DFT results

## amorphous phase of InGaZnO₄ (3 K/ps quench), Zn atom (bonded to 3 O and 1 H; to 4 O without the defect; 1.76 Å from the defect) at an O vacancy holding one H (charge +1; as H on metal; the missing O was bonded to 2 In, 1 Ga and 1 Zn; nearest metals Ga at 1.6 Å, Zn at 2.0 Å, In at 2.2 Å, In at 2.6 Å and Zn at 3.3 Å)
r²SCAN results
remark: such values missed their lab check; a learned potential made the glass
quadrupole coupling C_Q of ⁶⁷Zn: -29.7 MHz
field-gradient asymmetry η: 0.27